{"formula": "Bi1 La1 Pd2 Sb1 Sc1", "sg": "P-4m2, no. 115", "xc": "r²SCAN", "density [g/cm³]": 8.18, "energy above competing phases [meV/atom]": 62, "cohesive energy [eV/atom]": 4.56}
{"formula": "MnNi2Ge3", "sg": "Pnma", "xc": "r²SCAN", "density [g/cm³]": 7.70, "energy above competing phases [meV/atom]": 55, "cohesive energy [eV/atom]": 4.23, "states at Fermi level [per eV per atom]": 0.33}
{"formula": "ordered In0.5Al0.5Sb", "sg": "I-42d, no. 122", "xc": "r²SCAN", "density [g/cm³]": 4.99, "energy above competing phases [meV/atom]": 1}
{"formula": "Ag6 Ba1 Ge4 Mg2 O12", "sg": "C2/m, no. 12", "xc": "r²SCAN", "density [g/cm³]": 6.56, "energy above competing phases [meV/atom]": 22, "cohesive energy [eV/atom]": 4.56, "states at Fermi level [per eV per atom]": 0.03}
{"formula": "Co1 Cs1 S3 Tm1", "sg": "Cmcm, no. 63", "xc": "r²SCAN+rVV10", "density [g/cm³]": 4.94, "energy above competing phases [meV/atom]": -15}
{"formula": "Bi2 Sb1 Te3", "sg": "P-3m1, no. 164", "xc": "r²SCAN", "density [g/cm³]": 7.24, "energy above competing phases [meV/atom]": 59, "cohesive energy [eV/atom]": 2.48, "states at Fermi level [per eV per atom]": 0.027}
{"formula": "O6 Pb1 Sn1 Ti1 Zr1", "sg": "R3m, no. 160", "xc": "r²SCAN", "density [g/cm³]": 6.84, "energy above competing phases [meV/atom]": 102, "cohesive energy [eV/atom]": 5.93}
{"formula": "Co3 Mn1", "sg": "R-3m, no. 166", "xc": "r²SCAN", "density [g/cm³]": 8.32, "energy above competing phases [meV/atom]": 57, "cohesive energy [eV/atom]": 4.42, "states at Fermi level [per eV per atom]": 0.57}
{"formula": "PbSn3O8", "sg": "C222", "xc": "r²SCAN+rVV10", "density [g/cm³]": 6.81, "energy above competing phases [meV/atom]": 113, "cohesive energy [eV/atom]": 4.63}
{"formula": "Ca2Mg2N", "sg": "R-3m", "xc": "vdW-DF3-opt2", "density [g/cm³]": 2.02, "energy above competing phases [meV/atom]": 53, "states at Fermi level [per eV per atom]": 0.32}
{"formula": "C2 S2 Si3", "sg": "P-4m2, no. 115", "xc": "r²SCAN+D4", "density [g/cm³]": 2.82}
{"formula": "Ir1 Sc1 Se3", "sg": "Pnma, no. 62", "xc": "r²SCAN", "density [g/cm³]": 7.82, "energy above competing phases [meV/atom]": 181, "cohesive energy [eV/atom]": 4.73}
{"formula": "lanthanum metaborate", "sg": "Pca2_1, no. 29", "xc": "r²SCAN", "density [g/cm³]": 4.96, "energy above competing phases [meV/atom]": 2, "cohesive energy [eV/atom]": 6.94, "measured": "LaB3O6 (C2/c): density = 4.219 g/cm³ (single crystal, calculated from X-ray cell)"}
{"formula": "NdAg3As", "sg": "P21/m", "case": "no spin", "xc": "r²SCAN", "density [g/cm³]": 8.54, "states at Fermi level [per eV per atom]": 0.299}
{"formula": "CoPd2Be15", "sg": "P3m1", "xc": "r²SCAN", "density [g/cm³]": 4.38, "energy above competing phases [meV/atom]": -9, "cohesive energy [eV/atom]": 4.16, "states at Fermi level [per eV per atom]": 0.11}
{"formula": "Al3 N16 Zr10", "sg": "R-3m, no. 166", "xc": "r²SCAN", "density [g/cm³]": 5.62, "energy above competing phases [meV/atom]": 147, "cohesive energy [eV/atom]": 6.61, "states at Fermi level [per eV per atom]": 0.12}
{"formula": "Ba1 Cu3 O4", "sg": "Cmmm, no. 65", "xc": "r²SCAN+U", "density [g/cm³]": 5.44, "energy above competing phases [meV/atom]": 9}
{"formula": "Pr2 Sn4 Zn1", "sg": "Pnma, no. 62", "xc": "r²SCAN", "density [g/cm³]": 7.32, "energy above competing phases [meV/atom]": 12, "states at Fermi level [per eV per atom]": 0.34}
{"formula": "thallium arsenic selenide", "sg": "R3m, no. 160", "xc": "r²SCAN+rVV10", "density [g/cm³]": 7.63, "cohesive energy [eV/atom]": 2.97, "measured": "density = 7.83 g/cm³"}
{"formula": "Bi2 In1", "sg": "P4/nmm, no. 129", "xc": "r²SCAN", "density [g/cm³]": 9.20, "energy above competing phases [meV/atom]": 114, "cohesive energy [eV/atom]": 2.26, "states at Fermi level [per eV per atom]": 0.63}
{"formula": "Eu1 S6 Ta2 W1", "sg": "Amm2, no. 38", "xc": "r²SCAN", "density [g/cm³]": 7.06, "energy above competing phases [meV/atom]": 15, "cohesive energy [eV/atom]": 5.78}
{"formula": "As2 Ge2 Sr1", "sg": "R-3m, no. 166", "xc": "r²SCAN", "density [g/cm³]": 5.28, "energy above competing phases [meV/atom]": 129, "cohesive energy [eV/atom]": 3.52}
{"formula": "ScNb2MoC3H", "sg": "P3m1, no. 156", "xc": "r²SCAN", "density [g/cm³]": 6.79, "cohesive energy [eV/atom]": 6.44, "states at Fermi level [per eV per atom]": 0.443}
{"formula": "Cl2 Cs3 F6 Li2 Sc1", "sg": "P-3m1, no. 164", "xc": "r²SCAN", "density [g/cm³]": 3.59, "energy above competing phases [meV/atom]": 20, "cohesive energy [eV/atom]": 4.42}
{"formula": "Hg1 Se4", "sg": "P3_121, no. 152", "xc": "r²SCAN+rVV10", "density [g/cm³]": 6.49, "energy above competing phases [meV/atom]": 25, "cohesive energy [eV/atom]": 2.39}
{"formula": "B12 Ta5 Tm1", "sg": "Pmmm, no. 47", "xc": "r²SCAN", "density [g/cm³]": 11.81, "states at Fermi level [per eV per atom]": 0.215}
{"formula": "chromium niobate", "sg": "I4_1md, no. 109", "xc": "r²SCAN+U", "density [g/cm³]": 5.30, "energy above competing phases [meV/atom]": 8}
{"formula": "Be1 O3 Si1", "sg": "Aem2, no. 39", "xc": "r²SCAN", "density [g/cm³]": 2.70, "energy above competing phases [meV/atom]": 26, "cohesive energy [eV/atom]": 6.39}
{"formula": "Y2Zr3N6", "sg": "C2/m", "xc": "r²SCAN", "density [g/cm³]": 5.73, "energy above competing phases [meV/atom]": 62, "cohesive energy [eV/atom]": 6.75}
{"formula": "Bi4 Ca1 Co4 Hf3 Sc2 Te2", "sg": "P3m1, no. 156", "xc": "r²SCAN", "density [g/cm³]": 9.44, "energy above competing phases [meV/atom]": 54, "cohesive energy [eV/atom]": 4.52}
{"formula": "Al1 B2 Li2", "sg": "R-3m, no. 166", "xc": "r²SCAN+rVV10", "density [g/cm³]": 1.68, "energy above competing phases [meV/atom]": 123, "cohesive energy [eV/atom]": 4.02, "states at Fermi level [per eV per atom]": 0.25}
{"formula": "HfNb2C2", "sg": "Immm", "xc": "r²SCAN", "density [g/cm³]": 9.28, "energy above competing phases [meV/atom]": 45, "cohesive energy [eV/atom]": 7.63, "states at Fermi level [per eV per atom]": 0.27}